Calculated properties

InGa4PAs4 in R3m, at 4 GPa by evGW0@PBEsol -> computed E$_g$ (direct) 1.298 eV